DFT results

| Formula | Space group | Case | Method | Au quadrupole splitting [mm/s] | Principal EFG component Vzz at the Au site [×10²¹ V/m²] | η of the EFG at Au |
|---|---|---|---|---|---|---|
| AuZn8Ga2 | C2/m | gold-197 Mössbauer spectra | DFT-r2SCAN | 1.07 | 9.90 | 0.34 |